Simulation summary

| formula | space group | case | functional | remark | result |
|---|---|---|---|---|---|
| monoclinic La4RuIrAg2 | Pm | - | BEEF-vdW | - | density of electronic states g(E) within roughly 0.4 eV on either side of the Fermi level 0.711 states/eV per atom; energy relative to the composition-weighted average of La2IrAg and La2RuAg in their P21/m forms -1.557 meV per atom |
| tetragonal NaAlPo2 | I4/mcm | - | GGA-PBEsol | - | CBM effective mass 0.23 m0 |
| tetragonal BaMg2PtAu | I4mm | - | rVV10 | - | density of electronic states g(E) within roughly 0.2 eV on either side of the Fermi level 0.430 states/eV per atom |
| trigonal Pt3TeS3Se2 | P3m1 | - | r2SCAN+D3(BJ) | - | enthalpy of formation -0.44 eV/atom |
| rhombohedral Cd4SnTe5 | R-3m | - | r²SCAN | - | ρ 6.949 g/cc; mean NN distance 3.040 Å; a 4.335 Å; unit-cell parameter c 53.14 Å; avg. NN distance at the Cd site (6 neighbors) 3.053 Å |
| NaCuSe | Cmcm | at 8 GPa | MGGAC | - | computed direct gap E_g,dir 2.355 eV |
| 1T-silicon ditelluride | P-3m1 | uniaxial strain ∥ [11-20]: +1% | LDA | doubtful | density of electronic states g(E) within roughly 0.2 eV on either side of the Fermi level 0.473 states/eV per atom |
| cubic Li2PdGa | F-43m | - | rSCAN | - | computed bandgap 0.00 eV |
| monoclinic Te4Sb3AsSe2 | Cm | - | rVV10 | - | enthalpy of formation -0.14 eV/atom |
| trigonal LaYCu2O4 | P-3m1 | superlattice period 1 + 1 | HSE | - | volume per atom 16.7 Å³/atom |
| tetragonal V4CrFe | P4/mmm | +2% biaxial strain parallel to (001), zero out-of-plane strain | r²SCAN | - | lowest zone-center optical phonon frequency (negative if imaginary) 101.4 cm⁻¹ |
| Zr2AlN | R3m | - | LAK | - | density of electronic states g(E) within roughly 0.2 eV on either side of the Fermi level 0.378 states/eV per atom; average Fermi velocity 4.880 10⁵ m/s |